Calculated properties

Within r2SCAN, LaRhSn (P-62m) is found to have a shear modulus of 33 GPa and a Young's modulus of 90 GPa.
GdNiO₂ (C2/m) was studied in r2SCAN+U, where its density equals 6.41 g/cm³ and its energy above competing phases equals 297 meV/atom.
Sr₄ZrN₄ (P-1) was studied in r2SCAN, where its magnetic moment equals 0.00 μB per atom.
Within r2SCAN+rVV10, Rb3SbO3 (P213) is found to have a formation energy of -1.68 eV per atom.